Simulation summary

r²SCAN predicts that Ba<sub>5</sub>Ag<sub>2</sub>Sn (I4/mcm, No. 140) has an electric field gradient V<sub>zz</sub> at Ag of -6.52 ×10²¹ V/m², an Ag-site field-gradient asymmetry parameter of 0.84, an electric field gradient V<sub>zz</sub> at Sn of 0.67 ×10²¹ V/m² and a Sn-site field-gradient asymmetry parameter of 0.00.

r²SCAN+rVV10 predicts that (NH4)2NbOF5 (C2/c) has an electron effective mass along b of 9.0 m₀.

r²SCAN gives Ti<sub>4</sub>WCo<sub>5</sub> (P4/mmm, No. 123) (remark: metallic, and in good metals electrons carry most of the heat) a B/G ratio of 1.90, a longitudinal wave speed c<sub>L</sub> of 6.02 km s⁻¹, a transverse sound velocity of 3.35 km s⁻¹, an average speed of sound of 3.73 km s⁻¹, a Debye temperature θ<sub>D</sub> of 468 K and a κ<sub>ph</sub>,min of 1.3 W/(m·K).

r²SCAN shifted to the HSE06 gap + SOC gives K<sub>3</sub>AcBi<sub>2</sub>S<sub>6</sub> (C2/m, No. 12) a n(0) of 2.57, an optical dielectric constant of 6.59, a n at 589 nm of 2.90, a Δn(λ → ∞) of 0.204, a birefringence at 589 nm of 0.324 and a photon energy at which the direct absorption coefficient reaches 1 μm⁻¹ of 2.57 eV.

r²SCAN+rVV10 gives Ca<sub>2</sub>As (I4/mmm, No. 139) a resistivity–mean free path product along the worst axis of 785 ×10⁻¹⁶ Ω m².

HSE06 gives Co<sub>2</sub>P<sub>3</sub>O<sub>10</sub> (C2/c, No. 15) a maximum magnitude of the atomic-sphere moment μ(Co) of 2.84 μB.

r²SCAN+rVV10 shifted to the HSE06 gap gives Fr2ICl (R-3m) a n(0) of 1.69, an optical dielectric constant of 2.85, a n at 589 nm of 1.72, a Δn(λ → ∞) of 0.010, a birefringence at 589 nm of 0.011 and an Abbe coefficient of 32.

HSE06 predicts that KSnS<sub>4</sub> (P2<sub>1</sub>/c, No. 14) has a computed band gap E<sub>g</sub> of 2.31 eV. As measured, it has a band gap of 2.16 eV (monoclinic).

r²SCAN predicts that Ba8Au3Si43 (R32) has a density of states at the Fermi level with spin-orbit coupling of 0.37 per eV per atom.

r²SCAN predicts that Mg2Fe3Ge (P63/mmc) has a volume of 15.0 Å3/atom.

r²SCAN predicts that Ni<sub>6</sub>AlB<sub>2</sub> (Immm, No. 71) has a resistivity–mean free path product along the worst axis of 25.0 ×10⁻¹⁶ Ω m².

r²SCAN+U gives TlPu(AsO4)2 (C2/m) a 6s orbital population per Tl atom (occupied states) of 1.9, an occupied Tl 6s band centre relative to the VBM of -1.84 eV, a 6p orbital population per Tl atom (occupied states) of 0.4, an occupied Tl 6p band centre relative to the VBM of -2.31 eV, a 6d orbital population per Pu atom (occupied states) of 1.5 and an occupied Pu 6d band centre relative to the VBM of -3.89 eV.

r²SCAN predicts that rock-salt TbSe (Fm-3m, No. 225) has a first-neighbor distance r(Tb–Se) of 2.88 angstrom.

r²SCAN gives BaPtZn<sub>2</sub> (Cmcm, No. 63) a first-neighbor distance r(Pt–Zn) of 2.59 angstrom and a first-neighbor distance r(Ba–Pt) of 3.13 angstrom.

r²SCAN+rVV10 gives C<sub>9</sub>H<sub>6</sub>CoN<sub>8</sub>O<sub>2</sub> (C2, No. 5) a computed band gap E<sub>g</sub> of 1.48 eV.

r²SCAN+rVV10 predicts that C<sub>10</sub>H<sub>13</sub>NO<sub>5</sub> (P-1, No. 2) has a formation energy relative to the convex hull of 152 meV atom⁻¹, an atomisation energy per atom of 4.81 eV/atom and a density of 1.52 g/cm^3.

r²SCAN predicts that tetragonal Mo<sub>2</sub>NiB<sub>2</sub> (remark: metallic, and in good metals electrons carry most of the heat) has a B/G ratio of 1.92, a longitudinal wave speed c<sub>L</sub> of 7.76 km s⁻¹, a transverse sound velocity of 4.31 km s⁻¹, an average speed of sound of 4.80 km s⁻¹, a Debye temperature θ<sub>D</sub> of 657 K and a κ<sub>ph</sub>,min of 1.9 W/(m·K).

r²SCAN predicts that CdMo<sub>6</sub>S<sub>8</sub> (R-3, No. 148) has a bulk modulus K of 70 GPa.

r²SCAN+U gives NiTa<sub>2</sub>O<sub>6</sub> (Pbcn, No. 60) an absolute local spin moment on Ni including SOC of 1.71 μB and a spin contribution to the total magnetic moment with SOC of 2.00 μB per formula unit.

r²SCAN+rVV10 predicts that Na<sub>2</sub>CeInTe<sub>4</sub> (P2/m, No. 10) has a magnetic moment of 0.00 Bohr magnetons per atom.

r²SCAN+rVV10 gives C<sub>9</sub>H<sub>13</sub>Cl<sub>2</sub>N<sub>3</sub>O (P-1, No. 2) a m<sub>e</sub>* (12° from [100]) of 3.2 m₀ and an effective electron mass at 13° to the [1−10] direction of 7.9 m₀.

r²SCAN predicts that FeRh<sub>2</sub>Ir<sub>2</sub> (Immm, No. 71) has a bulk modulus K of 284 GPa.

r²SCAN+U gives NiSeO<sub>4</sub> (Cmcm, No. 63) a mean Bader charge on nickel atoms of 1.44 e, a mean Bader charge on selenium atoms of 2.98 e and a mean Bader charge on oxygen atoms of -1.11 e.

r²SCAN gives PtZn2 (Immm) a distance between nearest zinc atoms of 2.67 angstrom and a first-neighbor distance r(Pt–Zn) of 2.68 angstrom.

r²SCAN predicts that NaSr<sub>2</sub>ReN<sub>4</sub> (P2<sub>1</sub>/m, No. 11) has a formation energy relative to the convex hull of 0.0 meV atom⁻¹, an atomisation energy per atom of 4.84 eV/atom, a density of 5.64 g/cm^3 and an E<sub>form</sub> (SOC) of -0.916 eV/atom.

HSE06 gives Tl<sub>5</sub>IF<sub>4</sub> (C2/m, No. 12) a computed band gap E<sub>g</sub> of 2.51 eV.

r²SCAN gives LaGd<sub>2</sub>Mg<sub>3</sub>CdIn<sub>2</sub> (Amm2, No. 38) a density of electronic states at ε<sub>F</sub> of 0.43 per eV per atom.

r²SCAN+rVV10 shifted to the HSE06 gap predicts that CsCeSeS (P-6m2, No. 187) has a refractive index for 589 nm light polarised normal to the c axis of 2.13 and a refractive index n<sub>c</sub> at 589 nm of 2.05.

r²SCAN predicts that Ca<sub>2</sub>InRuO<sub>6</sub> (C2/m, No. 12) has a ⟨μ<sub>spin</sub>(Ru)⟩ including induced moments of 3 μB.

r²SCAN gives HfRh4In3 (I4/mmm) a formation enthalpy of -0.70 eV/atom.

r²SCAN+rVV10 predicts that Li<sub>3</sub>Y<sub>2</sub>ScTe<sub>6</sub> (C2/m, No. 12) has an occupied Te 5p band centre relative to the VBM of -2.11 eV.

r²SCAN gives Y<sub>5</sub>Cr<sub>2</sub>C<sub>7</sub> (Cmmm, No. 65) a 4d orbital population per Y atom (occupied states) of 2.0, an occupied Y 4d band center relative to the Fermi level of -3.18 eV, a 3d orbital population per Cr atom (occupied states) of 4.8, an occupied Cr 3d band center relative to the Fermi level of -2.41 eV, a 2p orbital population per C atom (occupied states) of 3.2 and an occupied C 2p band center relative to the Fermi level of -3.53 eV.